* Pt(111)/amorphous HfO2/Pt(111) stack, model's 11 Pt atoms bonded to nine Pt and one O in the electrode in a stack: PBEsol on r2SCAN geometries (remark: atoms' shifts narrowly missed their lab check; one small model of the interface; the stack has a lower, rebuilt form) mean initial-state Pt 4f binding-energy shift (relative to the mean line inside the electrode) 0.06 eV, lowest initial-state Pt 4f binding-energy shift (relative to the mean line inside the electrode) -0.08 eV, highest initial-state Pt 4f binding-energy shift (relative to the mean line inside the electrode) 0.19 eV